Simulation summary

metal-insulator-metal stack (amorphous HfO$_{2}$, TaN(001) electrodes, O excess of 4.8 atoms/nm²), model's 6 Ta atoms bonded to five N and two O in the electrode in a stack; PBEsol on r2SCAN geometries (remark: atoms' shifts narrowly missed their lab check; one small model of the interface; the stack has a lower, rebuilt form); avg. Ta 4f ΔBE (initial state, vs. electrode-interior avg.) 1.04 eV; lowest initial-state Ta 4f chemical shift referenced to the mean peak position inside the electrode 0.74 eV; highest Ta 4f binding energy shift in the initial-state approximation, relative to the average binding energy in the electrode interior 1.29 eV